Computed values

We ran the study of doping limits (r2SCAN, against HSE06's band edges) on trigonal magnesium cadmium oxide MgCd7O8 (P3m1) and found that its n-type doping limit below the conduction band minimum is -2.10 eV.

We ran r2SCAN+U on triclinic vanadium molybdenum oxide V4Mo2O13 (P1) and found that its E_form is -2.2 eV/atom.

We ran r2SCAN meta-GGA on monoclinic Ca2Ga2GeO7 (P2_1) and found that its density is 4.16 g/cm^3, its energy above the convex hull of competing phases is 23 meV/atom and its cohesive energy E_c is 5.29 eV/atom.

We ran r2SCAN+rVV10 on orthorhombic magnesium aluminum chromium sulfide MgAlCrS4 (Imma) and found that its E_form is -1.3 eV/atom.

When rhombohedral scandium indium selenide ScInSe2 (R-3m) is calculated with the study of doping limits (r2SCAN, against HSE06's band edges), the n-type doping limit below the conduction band minimum is 0.898 eV.

When the (105) surface of Mn2Pd3 (I4/mmm) is calculated with RPBE, the E_vac − E_F is 4.5 eV.

We ran r2SCAN meta-GGA on M-fergusonite LuNbO4 and found that its ion-clamped dielectric constant (r²SCAN) is 4.62.

We ran r2SCAN+rVV10 on hexagonal hafnium thallium carbide Hf3TlC2 (P6_3/mmc) and found that its E_form is -0.9 eV/atom.